Computed values

formula, system, method, remark, result
Al(N(CH3)2)Cl2 adspecies on the (110) surface of Al/Ru-terminated RuAl, -, rev-vdW-DF2, this method missed its lab check on binding energies, harmonic free energy of adsorption at 10 Pa and 200 °C -1.31 eV; harmonic free energy of adsorption at 10 Pa and 300 °C -1.02 eV; harmonic free energy of adsorption at 10 Pa and 400 °C -0.73 eV
SiHF3/Pt(111), -, optB88-vdW//rev-vdW-DF2, "the same calculation in rev-vdW-DF2 missed its lab check on binding energies; some starts fell apart, so it may be short-lived", harmonic free energy of adsorption at 10 Pa and 200 °C 0.79 eV; harmonic free energy of adsorption at 10 Pa and 300 °C 1.00 eV; harmonic free energy of adsorption at 10 Pa and 400 °C 1.21 eV
CH2CCHCCH adsorbed on Al/Cu-terminated η2-CuAl(001) (axes b < c < a), -, rev-vdW-DF2, this method missed its lab check on binding energies, harmonic free energy of adsorption at 10 Pa and 200 °C -1.55 eV; harmonic free energy of adsorption at 10 Pa and 300 °C -1.23 eV; harmonic free energy of adsorption at 10 Pa and 400 °C -0.91 eV
"AlF3 adsorbate on NiAl(100), Al-terminated", -, r2SCAN+rVV10//rev-vdW-DF2, the same calculation in rev-vdW-DF2 missed its lab check on binding energies, harmonic free energy of adsorption at 10 Pa and 200 °C -1.85 eV; harmonic free energy of adsorption at 10 Pa and 300 °C -1.60 eV; harmonic free energy of adsorption at 10 Pa and 400 °C -1.35 eV
C2H4/Ir(100), -, RPBE//rev-vdW-DF2, the same calculation in rev-vdW-DF2 missed its lab check on binding energies, harmonic free energy of adsorption at 10 Pa and 200 °C 0.31 eV; harmonic free energy of adsorption at 10 Pa and 300 °C 0.55 eV; harmonic free energy of adsorption at 10 Pa and 400 °C 0.80 eV
Rh(acac)(CO)2 on Rh(100), acac: acetylacetonate, r2SCAN+rVV10//rev-vdW-DF2, the same calculation in rev-vdW-DF2 missed its lab check on binding energies, harmonic free energy of adsorption at 10 Pa and 200 °C -3.37 eV; harmonic free energy of adsorption at 10 Pa and 300 °C -3.04 eV; harmonic free energy of adsorption at 10 Pa and 400 °C -2.72 eV
adsorbed Ti(C6H6)2 on Si–Ti-terminated C54-TiSi2(131) (lattice constants ordered a < b < c), -, rev-vdW-DF2, this method missed its lab check on binding energies, harmonic free energy of adsorption at 10 Pa and 200 °C -0.13 eV; harmonic free energy of adsorption at 10 Pa and 300 °C 0.13 eV; harmonic free energy of adsorption at 10 Pa and 400 °C 0.38 eV
SiI3OC(CH3)(CHC(CH3)(O)) adsorbed on Ni/Si-terminated NiSi(010) (axes b < a < c), -, rev-vdW-DF2, "this method missed its lab check on binding energies; a lower, chelated state may have been missed", harmonic free energy of adsorption at 10 Pa and 200 °C -1.22 eV; harmonic free energy of adsorption at 10 Pa and 300 °C -0.87 eV; harmonic free energy of adsorption at 10 Pa and 400 °C -0.53 eV
"Al(CH3)Cl2 adsorbate on Ni2Al3(10-11), Al-terminated", -, rev-vdW-DF2, this method missed its lab check on binding energies, harmonic free energy of adsorption at 10 Pa and 200 °C -1.06 eV; harmonic free energy of adsorption at 10 Pa and 300 °C -0.80 eV; harmonic free energy of adsorption at 10 Pa and 400 °C -0.54 eV
TaH3Cp2 adsorbed on N-terminated ε-TaN(10-11), -, optB88-vdW//rev-vdW-DF2, "the same calculation in rev-vdW-DF2 missed its lab check on binding energies; an adsorbate's ring lies on the surface, and has nearly left its metal", harmonic free energy of adsorption at 10 Pa and 200 °C -2.22 eV; harmonic free energy of adsorption at 10 Pa and 300 °C -1.93 eV; harmonic free energy of adsorption at 10 Pa and 400 °C -1.64 eV
Al(CH3O)I2 adsorbed on Al-terminated D023-ZrAl3(110), -, RPBE//rev-vdW-DF2, the same calculation in rev-vdW-DF2 missed its lab check on binding energies, harmonic free energy of adsorption at 10 Pa and 200 °C -0.48 eV; harmonic free energy of adsorption at 10 Pa and 300 °C -0.19 eV; harmonic free energy of adsorption at 10 Pa and 400 °C 0.10 eV
CuI adsorbed on Al/Cu-terminated θ-CuAl2(101), -, r2SCAN+rVV10//rev-vdW-DF2, the same calculation in rev-vdW-DF2 missed its lab check on binding energies, harmonic free energy of adsorption at 10 Pa and 200 °C -2.64 eV; harmonic free energy of adsorption at 10 Pa and 300 °C -2.40 eV; harmonic free energy of adsorption at 10 Pa and 400 °C -2.16 eV
"PH3 adsorbate on Mo5Si3(110), Si-terminated", -, RPBE//rev-vdW-DF2, the same calculation in rev-vdW-DF2 missed its lab check on binding energies, harmonic free energy of adsorption at 10 Pa and 200 °C 0.44 eV; harmonic free energy of adsorption at 10 Pa and 300 °C 0.69 eV; harmonic free energy of adsorption at 10 Pa and 400 °C 0.93 eV
Co(tmeda)Cl2 adsorbed on Co/Si-terminated CoSi2(110), tmeda: tetramethylethylenediamine, rev-vdW-DF2, "this method missed its lab check on binding energies; some starts fell apart, so it may be short-lived", harmonic free energy of adsorption at 10 Pa and 200 °C -0.84 eV; harmonic free energy of adsorption at 10 Pa and 300 °C -0.51 eV; harmonic free energy of adsorption at 10 Pa and 400 °C -0.19 eV
PF3 adsorbed on Mo/Si-terminated tetragonal MoSi2(110), -, rev-vdW-DF2, this method missed its lab check on binding energies, harmonic free energy of adsorption at 10 Pa and 200 °C -0.49 eV; harmonic free energy of adsorption at 10 Pa and 300 °C -0.24 eV; harmonic free energy of adsorption at 10 Pa and 400 °C 0.01 eV
CH3I adsorbate on the Si termination of HfSi(210) (axis convention b < c < a), -, RPBE//rev-vdW-DF2, the same calculation in rev-vdW-DF2 missed its lab check on binding energies, harmonic free energy of adsorption at 10 Pa and 200 °C 0.72 eV; harmonic free energy of adsorption at 10 Pa and 300 °C 0.94 eV; harmonic free energy of adsorption at 10 Pa and 400 °C 1.16 eV
Ru(acac)2(CO)2 adsorbed on Ru(10-11), acac: acetylacetonate, r2SCAN+rVV10//rev-vdW-DF2, the same calculation in rev-vdW-DF2 missed its lab check on binding energies, harmonic free energy of adsorption at 10 Pa and 200 °C -3.89 eV; harmonic free energy of adsorption at 10 Pa and 300 °C -3.51 eV; harmonic free energy of adsorption at 10 Pa and 400 °C -3.14 eV
Al(Me-amd)Cl2 adsorbed on Al/Co-terminated CoAl(110), "Me-amd: N,N'-dimethylacetamidinate", rev-vdW-DF2, this method missed its lab check on binding energies, harmonic free energy of adsorption at 10 Pa and 300 °C -0.09 eV; harmonic free energy of adsorption at 10 Pa and 400 °C 0.23 eV
cyclo-CH2CH2CH2CH2CH2CH2 adsorbed on the Si/Ti-terminated Ti5Si3(0001) surface, -, rev-vdW-DF2, this method missed its lab check on binding energies; the program warned about an electronic state, harmonic free energy of adsorption at 10 Pa and 200 °C 0.41 eV; harmonic free energy of adsorption at 10 Pa and 300 °C 0.64 eV; harmonic free energy of adsorption at 10 Pa and 400 °C 0.86 eV